{"formula": "cubic Ta", "sg": "Im-3m", "case": "[110] compression with full transverse and shear relaxation", "xc": "r²SCAN", "length of the most stretched Ta–Ta bond at 10% compressive strain [angstrom]": 3.516, "length of the most stretched Ta–Ta bond at 11.2% compressive strain [angstrom]": 3.561, "length of the most stretched Ta–Ta bond at 12% compressive strain [angstrom]": 3.600, "length of the most stretched Ta–Ta bond at 12.5% compressive strain [angstrom]": 3.628, "length of the most stretched Ta–Ta bond at 13% compressive strain [angstrom]": 3.655, "length of the most stretched Ta–Ta bond at 14% compressive strain [angstrom]": 3.719}